At the r²SCAN+rVV10 level, Rh₂Pd₃Bi₄ intermetallic [Cmcm] shows a ρ of 12.28 g/cm³, a ΔE vs. competing phases of 18 meV per atom, an energy of cohesion of 4.14 eV/atom and a density of states at the Fermi level of 0.55 per eV per atom. At the r²SCAN level, ErMo₃ intermetallic [P4/nmm] (remark: 4f moments left out) shows a total magnetic moment per atom of 0.00 Bohr magnetons per atom. At the r²SCAN level, Sr₁₂Co₄MnGa₆IrAs₆O₁₈ [C222] shows a max. atomic moment of 3.06 μ_B, a spontaneous magnetization of 0.00 T, an absolute DOS spin polarization at EF of 0.00 % and an energy advantage of parallel spin alignment over the best alternative arrangement of -11 meV per magnetic atom. At the r²SCAN+U+rVV10 level, the (11-20) face of cesium manganese chloride Cs₄MnCl₆ [R-3c] shows a surface energy per unit area of 0.23 J/m². According to r²SCAN, the thallium zinc gold oxide TlZn₂AuO₄ [R-3m] (remark: with spin-orbit coupling) has a ΔE vs. competing phases of 36 meV per atom. At the r²SCAN+rVV10 level, Ti₂CN₄ [P-1] shows a volume per atom of 12.4 Å³ per atom. According to r²SCAN+U+rVV10, Cu₂FeGaRh₂O₇ [R3m] (remark: the magnetic order is undecided) has a total magnetic moment per atom of 0.00 Bohr magnetons per atom. At the r²SCAN level, WCu [P-3] shows a volume per atom of 13.8 Å³ per atom. According to r²SCAN+DMFT at 600 K with a fixed double counting, BaPd5Bi3 [Cmcm] has a DMFT magnetic-ion character of the band-edge states (lesser of the two edge values, 0 if there is no gap or a broad band defines it) of 0.00 %. At the r²SCAN+U level, MnNbO4 [I41md] shows a ρ of 5.22 g/cm³ and a ΔE vs. competing phases of 24 meV per atom. In the lab, MnNbO4 (rutile, P42/mnm) shows a density of 5.02 g/cm³ (293 K, pycnometry). At the r²SCAN level, the samarium silver uranium oxide SmAgUO₅ [Pca2₁] (remark: 4f levels left out) shows a calculated smallest direct gap of 1.78 eV. According to r²SCAN, MgInSiN₃ [C222₁] has a volume per atom of 12.1 Å³ per atom. At the r²SCAN level, the (111) surface of Fe2TiSb [Fm-3m] shows a surface energy per unit area of 1.62 J/m². At the HSE level, ordered Sr₀.₅Ca₀.₅SiF₆ [P2] shows a calculated smallest direct gap of 9.93 eV. According to r²SCAN, the magnesium beryllium silicide MgBeSi₂ [P4₂/nmc] has a bulk modulus K of 79 GPa. According to r²SCAN+rVV10, the indium niobium ruthenium sulfide InNbRuS₅ [I-4] has a ρ of 4.85 g/cm³, a ΔE vs. competing phases of 156 meV per atom and an energy of cohesion of 4.74 eV/atom.